Simulation summary

When an O atom (neighbours Ga at 1.94 Å (which has 5 O), In at 2.04 Å (3 O), In at 2.29 Å (7 O); 4.13 Å from the defect) at an O vacancy (charge +1; the missing O was bonded to 1 In and 2 Ga; nearest metals Ga at 1.5 Å, Ga at 2.1 Å, In at 2.2 Å, Ga at 3.4 Å and Ga at 3.4 Å) in amorphous indium-gallium oxide (1:2 In:Ga) is calculated with r²SCAN (remark: a learned potential made the glass; this form is never the stable one in HSE06), the s-orbital spin population in the atom's PAW sphere is 0.002 electrons and the on-site p spin magnetisation within the PAW radius is 0.056 electrons.
When a Ga atom (bonded to 4 O; 3.56 Å from the defect) at interstitial H (charge +1; as a hydroxyl; nearest metals Ga at 2.4 Å, In at 2.7 Å, Zn at 2.9 Å, In at 2.9 Å and Zn at 3.2 Å) in amorphous InGaZnO4 of low density (4.75 g/cm³) is calculated with r²SCAN (remark: such values missed their lab check; a learned potential made the glass), the nuclear quadrupole coupling constant C_Q of ⁷¹Ga is 14.8 MHz and the asymmetry ηQ of the quadrupole coupling tensor is 0.39.
When an isolated pair of neutral Ge and Sn atoms (lowest electronic state found, head-on collision, by centre-of-mass energy) is calculated with scalar-relativistic ωB97M-V (remark: not checked against measurements), the r_min at 1 eV is 1.919 angstrom, the r_min at 3 eV is 1.815 angstrom, the r_min at 10 eV is 1.616 angstrom, the r_min at 30 eV is 1.384 angstrom, the r_min at 100 eV is 1.118 angstrom and the r_min at 300 eV is 0.891 angstrom.
When gaseous CHBr2⁻ (singlet, anion of: dibromomethyl radical) is calculated with ωB97X-D3(BJ), the r(C-H) is 1.102 angstrom, the C–Br interatomic distance (central atom to ligand) is 2.043 angstrom, the angle subtended at C by two Br atoms is 105 ° and the Br–C–H valence angle is 97 °.
We ran GGA-PBEsol on interstitial H at the coincidence interface of C54 TiSi2(001) with bcc Ta(110) (one solute atom per 1.18 nm², matched at 6:15 surface cells, rotated by 10.7°, Ta strained by 1.6% and 0.2%, with a the shortest axis and c the longest) (remark: the same calculation in r2SCAN missed its lab check; an idealized interface, with no sites tried inside the Ta; the conductor would break within itself first) and found that its Rice-Wang ΔW_sep per solute, solute retained on the cleaved Ta surface (< 0 embrittling) is -0.60 eV.
When C2H2 adsorbed on Si-terminated TiSi(210) (axes b < c < a) is calculated with detailed balance with unit sticking on rev-vdW-DF2 (remark: this method missed its lab check on binding energies), the log10 of the rate constant for desorption in s⁻¹ at 200 °C is -9.7, the log10 of the rate constant for desorption in s⁻¹ at 300 °C is -5.0 and the log10 of the rate constant for desorption in s⁻¹ at 400 °C is -1.7.
When the band of the O-H stretch of weakly hydrogen-bonded OH bonded to Si (the lower in wavenumber of 2 such; one mode per cell) at the reacting site before the step O-HfCl3* + NH3 → O-HfCl2(NH2)* + HCl (earlier: HfCl4 binds at O-H and loses Cl as HCl) on α-cristobalite SiO₂(101) with a single-silanol density of 4.9 nm⁻² (1.6 nm² per periodic cell) is calculated with r2SCAN+rVV10 (remark: such values missed their lab check in r2SCAN+rVV10; rough for a hydrogen-bonded group), the anharmonic frequency (Morse estimate) is 3417 cm⁻¹.
When a C atom (in C2H6NSi; bonded to 3 H and N; one of 2 alike) of reacted SiH3(NMe2) (split into C2H6NSi (on Ir) and 3 × H (on Ir)) on clean Ir(111) surface (at a coverage of 0.98/nm²) is calculated with RPBE ΔSCF on r2SCAN+rVV10 geometries (remark: its lab check passed, but had no case like this; other products may be lower; the hole is probably overscreened in this small cell; a charge-transfer final state, so the main line may lie higher), the C 1s XPS peak position on a Fermi-referenced binding-energy scale calibrated with one measured line is 286.04 eV.
When a hafnium dopant on a gallium site paired with an interstitial hydrogen atom (Hf_Ga–Hᵢ) in beta-gallium oxide (charge 0, at a 6-fold site of Ga, Cs symmetry, local vibrational mode: the 3rd highest of 3) is calculated with PBEsol at r2SCAN's lattice, the harmonic wavenumber for a supercell of 80 lattice sites with single-k-point sampling is 1099 cm⁻¹.
We ran HSE on a ruthenium dopant on a hafnium site (Ru_Hf) in monoclinic hafnium oxide (P2₁/c) (charge +1, spin 3/2, about C1 symmetry, nucleus: Hf with 7 O at 2.03 to 2.22 Å, 3.18 Å from the atom with the most spin) (remark: hardly checked against measurements for such a metal; the isotropic part lacks core polarization) and found that its ¹⁷⁷Hf A-tensor eigenvalue of smallest magnitude is 7.98 MHz, its ¹⁷⁷Hf A-tensor eigenvalue of intermediate magnitude is 8.42 MHz and its ¹⁷⁷Hf HFC principal value Aii (greatest in magnitude) is 10.6 MHz.
We ran HSE06 on r2SCAN geometries on an In atom (bonded to 5 O; 2.62 Å from the defect) at interstitial H (charge +1; as a hydroxyl; nearest metals Zn at 2.5 Å, In at 2.6 Å, Ga at 2.6 Å, In at 3.3 Å and Ga at 3.4 Å) in In-Ga-Zn oxide (amorphous, 4:2:3 metal atomic ratio) (remark: such values missed their lab check, which had only other elements; a learned potential made the glass; includes a lasting rearrangement of the glass) and found that its ¹¹⁵In quadrupolar coupling constant C_Q is 223 MHz.
When substitutional cobalt (Co_Si) in silicon (charge 0, spin 1/2, about C3v symmetry, nucleus: Si with 4 Si at 2.35 to 2.36 Å, 5.91 Å from the atom with the most spin, mean of 3 alike) is calculated with PBEsol on HSE06 geometries (remark: not fully relaxed; another electronic state than HSE06's; may be spin-contaminated), the spin density integrated over the atom's Voronoi cell is 0.021 electrons.